formula & space group & system & method & theoretical bandgap energy [eV] \\
\hline
Al$_{2}$InGaSe$_{2}$S$_{2}$ & No. 8 & Cm order with 67% unlike pairs & vdW-DF-C09 & 1.58 \\